Simulation summary

- O3 on unpassivated InP(110), 0.68 intact molecules per nm²: r2SCAN+rVV10 (remark: at best metastable, as a reacted form is lower in r2SCAN+rVV10) shortest bond from adsorbate O to surface In 2.20 Å, largest change in O-O bond length on adsorption 0.101 Å
- dicobalt hexacarbonyl tert-butylacetylene adsorbed on bare bixbyite In2O3(111), coverage 0.56 per nm², intact: r2SCAN+rVV10 (remark: at best metastable, as a reacted form is lower in r2SCAN+rVV10; a bond of the surface opens) shortest bond from adsorbate O to surface In 2.14 Å, shortest bond from adsorbate C to surface O 1.31 Å, largest change in Co-C bond length on adsorption 0.178 Å, largest change in C-O bond length on adsorption 0.123 Å, largest change in Co-Co bond length on adsorption 0.093 Å
- NO adsorbate on a clean amorphous InGaZnO4 substrate, 0.86 intact molecules per nm²: r2SCAN+rVV10 (remark: one small patch, and a learned potential made the glass; a bond of the surface opens) shortest bond from adsorbate O to surface In 2.19 Å, shortest bond from adsorbate O to surface Zn 2.08 Å, shortest bond from adsorbate N to surface Ga 2.03 Å, shortest bond from adsorbate N to surface O 1.35 Å, largest change in N-O bond length on adsorption 0.177 Å